formula, symmetry, system, method, calculated band gap [eV]
WMo3P6Sb2, "Cm, no. 8", -, DFT-HSE06, 0.00
SnCd3STe3, P3m1, -1.6% biaxial strain in the (11-20) plane, DFT-HSE06, 0.46
CuMnO2, P-1, -, DFT-HSE06, 2.08
Re2AlGaSi2, "Pmma, no. 51", -, HSEsol, 0.97
Sr2Ir4InGe3, "P-4m2, no. 115", -, DFT-HSE06, 0.00
Na2PbI4, Imma, Imma order with 62% unlike pairs, DFT (LDA), 1.26
La2AlSi2, "Immm, no. 71", -, DFT-HSE06, 0.00
AgSe, I4/m, +2.4% uniaxial strain along [001], TASK, 0.00